Calculated properties

C4Lu4Ta (C2/m, No. 12) was studied in r2SCAN (remark: the magnetic order is undecided), where its total magnetic moment per atom equals 0.10 μB/atom.
Within r2SCAN+U, F40LiNi7TiY7 (P1, No. 1) (remark: the magnetic order is undecided) is found to have a total magnetic moment per atom of 0.04 μB/atom.
Within r2SCAN, C24CsNa3 (P-6m2, No. 187) is found to have a total magnetic moment per atom of 0.00 μB/atom.
NbO6Ru2 (Pmmn, No. 59) was studied in r2SCAN (remark: the magnetic order is undecided), where its total magnetic moment per atom equals 0.00 μB/atom.
CuO6Ru2 (P-1, No. 2) was studied in r2SCAN+U (remark: the magnetic order is undecided), where its total magnetic moment per atom equals 0.00 μB/atom.
Within r2SCAN+rVV10, Ag2Ga2STe3 (C2, No. 5) is found to have a total magnetic moment per atom of 0.00 μB/atom.
Within r2SCAN, Ac7NdO8Te4 (P2_1/m, No. 11) (remark: 4f moments left out) is found to have a total magnetic moment per atom of 0.00 μB/atom.
Cd3TeSe2 (Fdd2) was studied in r2SCAN+rVV10, where its total magnetic moment per atom equals 0.00 μB/atom.
KMnO9P3 (P-6c2, No. 188) was studied in r2SCAN+U, where its total magnetic moment per atom equals 0.00 μB/atom.
Within r2SCAN+rVV10, GeHf2PbTe2 (P6_3/mmc, No. 194) is found to have a total magnetic moment per atom of 0.00 μB/atom.
Within r2SCAN, AlSbSe2Zn2 (C222, No. 21) is found to have a total magnetic moment per atom of 0.00 μB/atom.
Within r2SCAN+rVV10, Cu2HgSe2SiTe2 (C2, No. 5) is found to have a total magnetic moment per atom of 0.00 μB/atom.
MgGeN2 (I-42d) was studied in r2SCAN, where its total magnetic moment per atom equals 0.00 μB/atom.
Within r2SCAN, Ca6F42SnTe7 (R3, No. 146) is found to have a total magnetic moment per atom of 0.00 μB/atom.
Within r2SCAN+rVV10, 1T-HfTe2 is found to have a total magnetic moment per atom of 0.00 μB/atom.
Within r2SCAN+U, La4Co3AlO12 (R-3c) is found to have a total magnetic moment per atom of 0.00 μB/atom.
BFeGa (Pmma, No. 51) was studied in r2SCAN, where its total magnetic moment per atom equals 0.00 μB/atom.
Ag2Au9Cu22Pd3 (C2/m, No. 12) was studied in r2SCAN, where its total magnetic moment per atom equals 0.00 μB/atom.
Within r2SCANh, Cd15Ge8P32PtSi8 (P-4, No. 81) is found to have a total magnetic moment per atom of 0.00 μB/atom.
Within r2SCAN, CrB-type BNb is found to have a total magnetic moment per atom of 0.00 μB/atom.
Within r2SCAN, La7N14YZr6 (R-3, No. 148) is found to have a total magnetic moment per atom of 0.00 μB/atom.
Bi8Ni4Pb4Rb (P2_1, No. 4) was studied in r2SCAN, where its total magnetic moment per atom equals 0.00 μB/atom.
Nb2S (C2/m, No. 12) was studied in r2SCAN+D4, where its total magnetic moment per atom equals 0.00 μB/atom.
Within r2SCAN+rVV10, RbTe4Y (P4/nbm, No. 125) is found to have a total magnetic moment per atom of 0.00 μB/atom.
CsNaSbClF6 (Cmc21) was studied in r2SCAN, where its total magnetic moment per atom equals 0.00 μB/atom.
Within r2SCAN, TiV5W3Ag (Pmma) is found to have a total magnetic moment per atom of 0.00 μB/atom.
Nb2S11Tl4 (C2, No. 5) was studied in r2SCAN, where its total magnetic moment per atom equals 0.00 μB/atom.
Within r2SCAN+rVV10, Rb2CdZn5O7 (Pmn21) is found to have a total magnetic moment per atom of 0.00 μB/atom.
O8PbSr7 (Fm-3m, No. 225) was studied in HSE06, where its total magnetic moment per atom equals 0.00 μB/atom.
Within HSE06, CdIn2GeN4 (I-42m) is found to have a total magnetic moment per atom of 0.00 μB/atom.
Sc5Ir4Si10 (P4/mbm) was studied in r2SCAN, where its total magnetic moment per atom equals 0.00 μB/atom.
Ca3Pb2SnTe6 (C2/m, No. 12) was studied in r2SCAN+rVV10, where its total magnetic moment per atom equals 0.00 μB/atom.